1. an adlayer of atomic N on Al-terminated NiAl(100), 1.0 nm² cell: optB88-vdW//rev-vdW-DF2 (remark: not checked against measurements; lies above a mixture of thinner and denser layers in rev-vdW-DF2) adsorbate formation energy averaged over the layer, 6.0 nm⁻², with the chemical potential set by N₂(g) -1.53 eV, adsorbate formation energy averaged over the layer, 8.0 nm⁻², with the chemical potential set by N₂(g) -1.55 eV, adsorbate formation energy averaged over the layer, 10.0 nm⁻², with the chemical potential set by N₂(g) -1.51 eV
2. MeCp adlayer on the Ir(211) surface, 1.09 nm² cell: RPBE//rev-vdW-DF2 (remark: not checked against measurements; a forced packing, past saturation) mean formation energy per adsorbate at 3.7 per nm², against CH₄(g) and H₂(g) 7.25 eV
3. F-covered Co(0001) surface (atomic F adlayer), 0.85 nm² cell: RPBE//rev-vdW-DF2 (remark: not checked against measurements) adsorbate formation energy averaged over the layer, 1.2 nm⁻², with the chemical potential set by F₂(g) -2.81 eV, adsorbate formation energy averaged over the layer, 4.7 nm⁻², with the chemical potential set by F₂(g) -2.84 eV, adsorbate formation energy averaged over the layer, 7.1 nm⁻², with the chemical potential set by F₂(g) -2.82 eV, adsorbate formation energy averaged over the layer, 9.4 nm⁻², with the chemical potential set by F₂(g) -2.76 eV, adsorbate formation energy averaged over the layer, 11.8 nm⁻², with the chemical potential set by F₂(g) -2.67 eV, adsorbate formation energy averaged over the layer, 14.1 nm⁻², with the chemical potential set by F₂(g) -2.56 eV
4. N-covered HfN(100) surface with Hf/N termination (atomic N adlayer), 1.03 nm² cell: r²SCAN+rVV10//rev-vdW-DF2 (remark: not checked against measurements; the program warned about an electronic state) adsorbate formation energy averaged over the layer, 1.0 nm⁻², with the chemical potential set by N₂(g) 0.01 eV
5. an adlayer of acac on Co/Si-terminated CoSi2(110), 1.21 nm² cell, acac: acetylacetonate: RPBE//rev-vdW-DF2 (remark: not checked against measurements) adsorbate formation energy, averaged over all adsorbates at 0.8/nm², with respect to CH₄(g), H₂O(g) and H₂(g) 5.87 eV, adsorbate formation energy, averaged over all adsorbates at 1.6/nm², with respect to CH₄(g), H₂O(g) and H₂(g) 6.01 eV, adsorbate formation energy, averaged over all adsorbates at 2.5/nm², with respect to CH₄(g), H₂O(g) and H₂(g) 6.56 eV, adsorbate formation energy, averaged over all adsorbates at 3.3/nm², with respect to CH₄(g), H₂O(g) and H₂(g) 6.87 eV, adsorbate formation energy, averaged over all adsorbates at 4.9/nm², with respect to CH₄(g), H₂O(g) and H₂(g) 7.45 eV
6. adsorbed CHC on the Al/Rh-terminated (110) surface of RhAl, 1.01 nm² cell: r²SCAN+rVV10//rev-vdW-DF2 (remark: not checked against measurements; the surface itself rearranges; lies above a mixture of thinner and denser layers in rev-vdW-DF2) mean formation energy per adsorbate at 9.9 per nm², against CH₄(g) and H₂(g) 4.46 eV
7. layer of adsorbed H atoms on Mo/Si-terminated tetragonal MoSi₂(110), 1.25 nm² cell: rev-vdW-DF2 (remark: not checked against measurements; the surface itself rearranges) adsorbate formation energy averaged over the layer, 16.8 nm⁻², with the chemical potential set by H₂(g) -0.16 eV
8. SiH₃ overlayer on C54 TiSi₂(131) (mixed Si/Ti termination, a < b < c), 1.11 nm² cell: r²SCAN+rVV10//rev-vdW-DF2 (remark: not checked against measurements; at best metastable in rev-vdW-DF2) mean formation energy per adsorbate at 7.2 per nm², against SiH₄(g) and H₂(g) -0.67 eV
9. Cp adlayer on Si-terminated NiSi₂(111), 1.15 nm² cell: optB88-vdW//rev-vdW-DF2 (remark: not checked against measurements; a forced packing, past saturation) mean formation energy per adsorbate at 6.1 per nm², against CH₄(g) and H₂(g) 6.15 eV
10. CH₃O* on Mo(111), 1.2 nm² cell: r²SCAN+rVV10//rev-vdW-DF2 adsorbate formation energy, averaged over all adsorbates at 0.8/nm², with respect to CH₄(g), H₂O(g) and H₂(g) -0.34 eV, adsorbate formation energy, averaged over all adsorbates at 3.3/nm², with respect to CH₄(g), H₂O(g) and H₂(g) -0.40 eV, adsorbate formation energy, averaged over all adsorbates at 5.8/nm², with respect to CH₄(g), H₂O(g) and H₂(g) -0.43 eV, adsorbate formation energy, averaged over all adsorbates at 6.7/nm², with respect to CH₄(g), H₂O(g) and H₂(g) -0.42 eV, adsorbate formation energy, averaged over all adsorbates at 8.3/nm², with respect to CH₄(g), H₂O(g) and H₂(g) -0.32 eV, adsorbate formation energy, averaged over all adsorbates at 10.0/nm², with respect to CH₄(g), H₂O(g) and H₂(g) -0.10 eV
11. an adlayer of atomic Cu on Cu(111), 0.9 nm² cell: RPBE//rev-vdW-DF2 (remark: not checked against measurements; lies above a mixture of thinner and denser layers in rev-vdW-DF2) mean formation energy per adsorbate under Cu-rich conditions (μ_Cu of the bulk solid) at 20.0 nm⁻² 0.23 eV
12. an adlayer of Me-amd on Al/Co-terminated CoAl(110), 0.91 nm² cell, Me-amd: N,N'-dimethylacetamidinate: rev-vdW-DF2 (remark: not checked against measurements) adsorbate formation energy, averaged over all adsorbates at 1.1/nm², with respect to CH₄(g), NH₃(g) and H₂(g) 2.82 eV, adsorbate formation energy, averaged over all adsorbates at 2.2/nm², with respect to CH₄(g), NH₃(g) and H₂(g) 2.83 eV, adsorbate formation energy, averaged over all adsorbates at 3.3/nm², with respect to CH₄(g), NH₃(g) and H₂(g) 3.13 eV, adsorbate formation energy, averaged over all adsorbates at 4.4/nm², with respect to CH₄(g), NH₃(g) and H₂(g) 3.75 eV
13. adlayer of EtCp on Ni-terminated δ-Ni2Si(100) (axes b < a < c), 1.57 nm² cell: rev-vdW-DF2 (remark: not checked against measurements; lies above a mixture of thinner and denser layers in rev-vdW-DF2) mean formation energy per adsorbate at 3.2 per nm², against CH₄(g) and H₂(g) 6.19 eV
14. an adlayer of SiH on Si-terminated TaSi2(10-12), 1.53 nm² cell: rev-vdW-DF2 (remark: not checked against measurements; the surface itself rearranges; at best metastable in rev-vdW-DF2) mean formation energy per adsorbate at 13.8 per nm², against SiH₄(g) and H₂(g) -0.18 eV, mean formation energy per adsorbate at 14.4 per nm², against SiH₄(g) and H₂(g) -0.11 eV
15. adlayer of MeCp on Si-terminated PtSi(011) (axes b < a < c), 1.58 nm² cell: optB88-vdW//rev-vdW-DF2 (remark: not checked against measurements) mean formation energy per adsorbate at 0.6 per nm², against CH₄(g) and H₂(g) 5.12 eV, mean formation energy per adsorbate at 1.3 per nm², against CH₄(g) and H₂(g) 5.10 eV, mean formation energy per adsorbate at 1.9 per nm², against CH₄(g) and H₂(g) 5.12 eV, mean formation energy per adsorbate at 2.5 per nm², against CH₄(g) and H₂(g) 5.13 eV, mean formation energy per adsorbate at 3.2 per nm², against CH₄(g) and H₂(g) 5.29 eV, mean formation energy per adsorbate at 5.1 per nm², against CH₄(g) and H₂(g) 5.55 eV
16. adlayer of RhCp on Rh(211), 1.07 nm² cell: r²SCAN+rVV10//rev-vdW-DF2 (remark: not checked against measurements; at best metastable in rev-vdW-DF2; a forced packing, past saturation; the slab's lower magnetic state isn't used) average formation energy per adsorbate with respect to solid Rh, CH₄ gas and H₂ gas, 4.7 adsorbates/nm² 5.96 eV